First-principles data

At the a calculation of effective masses (r²SCAN on HSE06's structure, without spin-orbit coupling) level, BaSr2Nb2O8 (R-3m) shows an energy separation between the highest and second-highest valence bands at the VBM k-point of 0.11 eV.